Computed values

DFT (r2SCAN) predicts that a Rh_Zr center in t-ZrO2 (remark: the spin is unsure) has a unpaired electrons (charge -3) of 0.0, a unpaired electrons (charge -5) of 0.0, a local moment on the Rh atom (charge +4, in its PAW sphere) of 1.52 μB, a local moment on the Rh atom (charge +3, in its PAW sphere) of 1.20 μB, a local moment on the Rh atom (charge +2, in its PAW sphere) of 0.72 μB and a local moment on the Rh atom (charge +1, in its PAW sphere) of 1.21 μB.
PBEsol + dilute-defect thermodynamics predicts that a Nb_i center in hexagonal NbSi2 in P6_222, No. 180 (Nb-Si dumbbell on the Si site, approximately along ⟨2-12⟩) (remark: not checked against measurements) has an effective (Arrhenius) formation energy at 300 °C (stoichiometric crystal) of 5.88 eV, an effective (Arrhenius) formation energy at 300 °C (0.2 at.% excess Nb) of 3.64 eV and an effective (Arrhenius) formation energy at 300 °C (0.2 at.% excess Si) of 8.03 eV.
r2SCAN+rVV10 gives the etch step (*Ge)(*GeH)(*Si)Si(OH) + HBr(g) → (*Ge)(*GeH)SiBr(OH) + *SiH (HBr breaking the Si-Si back bond) on (100)-oriented Si0.5Ge0.5 with every surface dimer passivated as Si–OH and Ge–H, on alternate sides of the dimer row (central Si, starting bonds to O/Si/Ge/Ge = 1.66/2.36/2.40/2.47 Å, dissociation of the 2.36 Å bond, 1.22 nm² per cell) (remark: one random arrangement of the alloy) a zero-point correction to the adsorption energy before reaction of 0.05 eV.
ωB97M-V/SMD//B3LYP-D4 with no outer waters predicts that [Cu(CH3O3S)(H2O)3]⁰(aq) (roughly tetrahedral, singlet, ligand bound by 1 sulfuryl O; ligand, in any protonation state: methanesulfonate) has a HOMO energy of -8.464 eV, a LUMO energy (may be a diffuse state) of 0.534 eV, a continuum solvation energy of -113.7 kJ/mol and a dipole moment of 7.16 D.
rev-vdW-DF2 predicts that the elementary step *SiH3F → *SiH2F + *H on the Si/Ti-terminated (131) facet of TiSi2 (C54 structure, a < b < c) has a Si-H distance in the transition state (breaking bond) of 2.05 Å, a magnitude of the transition state's imaginary frequency (rigid slab) of 549 cm-1, a net Bader charge on the adsorbate in the transition state of -0.80 e and a zero-point correction to the forward barrier of -0.08 eV.
rev-vdW-DF2 predicts that CH3CO* → CH3C* + O* on Cu(111) (remark: not checked against measurements) has a reaction energy (each species adsorbed separately) of 0.90 eV.
r2SCAN+rVV10 gives the tetragonal polymorph of Hf0.5Zr0.5O2 (P42/nmc) with cerium replacing 6.25% of the host cations (-2% biaxial strain relative to the polar phase's (001) plane, lowest-energy orientation for this phase, one Hf15Zr15Ce2O64 SQS cell) (remark: not checked against measurements) a mean optical permittivity of 5.10.
DFT-PBEsol predicts that a 4-atom Pd cluster on W(110) (unreacted with the surface) (remark: the same calculation in r2SCAN+rVV10 missed its lab check) has an energy of the heaped or upright form less the flat-lying form of 2.17 eV.
RPBE//rev-vdW-DF2 gives the reaction Ru(EtCp)(dmpd)* → Ru(dmpd)* + (EtCp)* on Ru(0001) precovered with 5.0 H per nm² (1.59 nm² cell, dmpd: 2,4-dimethylpentadienyl) (remark: the search may have missed a lower arrangement of the layer; DFT didn't follow the whole path; the saddle is mainly another motion than the bond's breaking; the reactant is unbound in this method, so this means little) an activation barrier from the adsorbed reactant of 1.44 eV.
rev-vdW-DF2//r2SCAN+rVV10 gives MoO2Cl2 adsorbed on a full inhibitor layer of trimethoxy(propyl)silane (bound by Si(nPr)(OMe)3 + H* → SiC5H13O2* + CH4O; 2.5 per nm²) on amorphous HfO2 surface with an OH density of 6.7 nm⁻² (in-plane cell area 1.19 nm²) (remark: not checked against measurements; one patch of a glass that a learned potential made) a molecular adsorption energy (negative if bound) of -0.34 eV.
HSE06 on r2SCAN geometries predicts that an In atom (bonded to 6 O at 2.10 to 2.30 Å) in amorphous InGaZnO4 (cooled at 270 K/ps) (defect-free, quenched sample 1) (remark: such values missed their lab check, which had only other elements; a learned potential made the glass) has a quadrupole coupling C_Q of ¹¹⁵In of 202 MHz.
CCSD(T)//ωB97X-D3(BJ) gives the gas-phase dissociative ionization e⁻ + WSCl3 → WCl3 + S⁺ + 2 e⁻ (remark: not checked against measurements; some of this molecule's thresholds have a large triples correction) a thermochemical threshold energy at 0 K of 15.20 eV.
DFT (r2SCAN) gives an H atom (neighbours Ga at 1.59 Å (which has 3 O), In at 2.17 Å (5 O); nearest O at 2.72 and 2.76 Å) at an O vacancy holding one H (charge +1; as H on metal; the missing O was bonded to 2 In, 1 Ga and 1 Zn; nearest metals Ga at 1.9 Å, In at 2.4 Å, In at 2.5 Å, Zn at 2.6 Å and In at 3.4 Å) in amorphous In-Ga-Zn oxide (In:Ga:Zn = 3:1:1) (remark: such values missed their lab check, which had only other elements; a learned potential made the glass) a quadrupole coupling C_Q of ²H of 0.082 MHz and a field-gradient asymmetry η of 0.04.
r2SCAN+rVV10 gives the reaction SiMe2(NMe2)2 → C6H17N2Si* + H* (by C-H scission; SiMe2(NMe2)2 = bis(dimethylamino)dimethylsilane) on bare Mo(110) surface (in-plane cell area 1.12 nm²) (remark: this method missed its lab check on barriers) a transition-state energy (relative to the separated reactants) of -1.53 eV.
r2SCAN+rVV10//rev-vdW-DF2 predicts that SiF3N(CH3)2 adsorbed on Co/Si-terminated CoSi(100) (remark: the same calculation in rev-vdW-DF2 missed its lab check on binding energies; the slab's lower magnetic state isn't used) has a harmonic free energy of adsorption at 10 Pa (200 °C) of 0.34 eV, a harmonic free energy of adsorption at 10 Pa (300 °C) of 0.62 eV and a harmonic free energy of adsorption at 10 Pa (400 °C) of 0.90 eV.
transition-state theory on ωB97M-V//r2SCAN+rVV10 gives the reaction Si-H* + SiH3Me → Si-SiH2Me* + H2 (SiH3Me = methylsilane) on Si(110) slab with one H adsorbed on each Si atom of the top layer (1.25 nm² supercell, gas pressure 10 Pa) (remark: r2SCAN+rVV10 missed its lab check on sticking probabilities; a lower path may exist) a Arrhenius activation energy of the reaction from the adsorbed state (250 °C) of 2.77 eV, a log10 of the rate constant of the reaction from the adsorbed state in s⁻¹ (250 °C) of -14.8, a log10 of the reverse rate constant in s⁻¹ (250 °C) of -15.2 and a log10 of the reaction probability per collision (250 °C) of -27.9.
r2SCAN+rVV10 predicts that the etch step Cl2(g) → Cl (held as an anion, near the surface but with no covalent bond to it) + Cl (on 1 S) (Cl2 breaking its Cl-Cl bond) on monolayer MoS2 (1.40 nm² slab cell) (remark: not checked against measurements; a lower path may exist) has an activation barrier (from the adsorbed state) of 1.34 eV, a transition-state energy (relative to the separated reactants) of 1.09 eV, a reverse barrier of 0.21 eV and an overall barrier (largest rise from any state to a later one) of 1.34 eV.
DD-PBE0 on HSE06 geometries predicts that Ti on Si's site in β-Si3N4 in P63/m (charge -1, spin 1/2, about Cs symmetry, nucleus: Ti with 4 N at 1.93 to 1.99 Å, part of the defect and with the most spin) (remark: not checked against measurements) has a quadrupole coupling eQVzz/h of ⁴⁷Ti of 35.7 MHz.
RPBE on r2SCAN geometries gives Cu diffusion via vacancies in hexagonal Ti2AlN in P6_3/mmc, No. 194 (replacing aluminum, with an aluminum-site vacancy as its partner) (remark: the same calculation in r2SCAN missed its lab check; diffusion in real samples may be far faster) an activation energy of diffusion with equilibrium vacancies (against bulk Al) of 3.73 eV.
rev-vdW-DF2//PBE0-D3(BJ) gives the gas-phase reaction OCHNCO → HCO + NCO (remark: not checked against measurements) a reaction enthalpy at 298 K of 394.6 kJ/mol.
PBE0-D3(BJ) predicts that the gas-phase reaction SiI3N(C(CH3)(NCH(CH3)2))(CH(CH3)2) → CH3CH(CH3)NC(CH3)NC(CH3)CH3 + SiHI3 (remark: not checked against measurements) has a reaction enthalpy at 298 K of 180.7 kJ/mol and a reaction entropy at 298 K and 1 bar of 213 J/(mol K).
r2SCAN+rVV10 predicts that single Hf atom on freestanding pristine monolayer 1H-WS2 (remark: this method missed its lab check) has an energy relative to the free atom (at the transition state for passing through) of 1.10 eV and an energy relative to bulk Hf (at the transition state for passing through) of 7.79 eV.
r2SCAN + harmonic transition-state theory gives an O vacancy near the interface of amorphous Al2O3 on amorphous In3GaZn2O8 (0.4 Å into the amorphous In3GaZn2O8 from interface 1, total charge +2, reaction: H in the O vacancy + H on a nearby anion → the vacancy + H2) (remark: one path at one site in one model; only H's modes are counted; no tunnelling; not checked against measurements) a kinetic isotope effect on the forward rate, hydrogen over deuterium (at 125 °C) of 4.1, a kinetic isotope effect on the forward rate, hydrogen over deuterium (at 400 °C) of 2.5, a kinetic isotope effect on the reverse rate, hydrogen over deuterium (at 125 °C) of 2.7 and a kinetic isotope effect on the reverse rate, hydrogen over deuterium (at 400 °C) of 2.2.
ωB97M-V//r2SCAN+rVV10 predicts that RuO4 adsorbed on a full inhibitor layer of acetic acid (bound by AcOH + OH* → C2H3O2* + H2O; 0.7 per nm²) on methylated amorphous SiO2 as a model for SiOCH, with 2.8 Si–CH3 nm⁻² and 1.4 OH nm⁻² (in-plane cell area 1.45 nm²) (remark: not checked against measurements; one patch of a glass that a learned potential made; the slab may have a lower form) has a molecular adsorption energy (negative if bound) of -0.60 eV.
r2SCAN on HSE06 geometries predicts that a Va_As center in GaAs (charge 0, spin 1/2, about Cs symmetry, nucleus: Ga with 4 As at 2.45 to 2.46 Å, 4.14 Å from the atom with the most spin, mean of 2 alike) (remark: this charge is never the stable one) has a net spin on the atom (in its Voronoi cell) of 0.027 electrons.
ωB97X-D3(BJ) predicts that gaseous Fe(OAc)2⁺ (sextet, cation of: bis(acetato)iron) has a zero-point energy of 2.810 eV.
r2SCAN+rVV10 predicts that MoCl5 adsorbed on a full inhibitor layer of hexanethiol (bound by HexSH + OH* → C6H13S* + H2O; 4.5 per nm²) on amorphous Al2O3 surface with an OH density of 7.2 nm⁻² (in-plane cell area 1.11 nm²) (remark: not checked against measurements; one patch of a glass that a learned potential made; the adsorbed precursor has a lower state, perhaps behind a barrier; the slab has a lower form) has a molecular adsorption energy (negative if bound) of -0.55 eV.
r2SCAN+rVV10//rev-vdW-DF2 gives N(CH3)2 adsorbed on Al-terminated θ-CuAl2(001) (remark: the same calculation in rev-vdW-DF2 missed its lab check) a formation energy (against CH4(g), NH3(g) and H2(g)) of 0.89 eV.
r2SCAN+rVV10 on rescaled rev-vdW-DF2 geometries gives substitutional W on one Si site 4.5 Å below the Si-terminated CoSi2(111) surface (remark: the same calculation in rev-vdW-DF2 missed its lab check on pure metals; the thin clean slab is slightly more stable with its upper planes slid) a substitution energy (W taken from solid W, Si returned to solid Si) of 1.00 eV and a segregation energy (from the like site 6.1 Å deep, negative if this site is favored) of 0.02 eV.
rev-vdW-DF2 gives the band of the antisymmetric N-H stretch of weakly hydrogen-bonded NH2 bonded to Al (6 modes per cell) on AlN(0001) covered by 3/4 ML NH2 + 1/4 ML NH3 at Al atop sites (1.0 nm² per periodic cell) (remark: the slab has an unscreened polarization field) a mean length of the stretching bonds of 1.021 Å.
RPBE ΔSCF on r2SCAN+rVV10 geometries gives a surface Rh atom (bonded to 9 Rh, and to Al of the adsorbate; level with the adsorbate-free surface's top heavy atom; one of 2 alike) beside the adsorbed product of the step AlCl3 → AlCl2* + Cl* on pristine Rh(111) (1.01 nm⁻² coverage) (remark: its lab check passed, but had no case like this; the product may have lower forms) a core-level Rh 3d5/2 binding energy (from the Fermi level, calibrated to one measured line) of 306.84 eV and a core-level Rh 3d5/2 binding-energy shift (relative to the substrate's own line) of -0.38 eV.
hybrid DFT (HSE06) predicts that S on P's site in free-standing monolayer phosphorene (remark: such sites, shapes and spins missed their lab check) has a net spin moment (charge +1) of 0.0 μB, a distance from the S atom to its nearest neighbour, P (charge +1) of 2.19 Å, a Bader charge of the S atom (charge +1) of -0.58 e, a net spin moment (charge 0) of 1 μB, a distance from the S atom to its nearest neighbour, P (charge 0) of 2.14 Å and a Bader charge of the S atom (charge 0) of -0.64 e.